C49 TiSi2 (Cmcm) was studied in LDA, where its lowest optical phonon at the zone centre (negative if imaginary) equals 196.8 cm⁻¹.